Calculated properties

Hf3TeS2H3Br3 (Cm) was studied in r²SCANh (remark: doubtful: it includes the strain energy of another functional's geometry), where its mixing energy relative to HfSHBr and HfTeHBr in the R3m structure equals -0.718 meV/atom.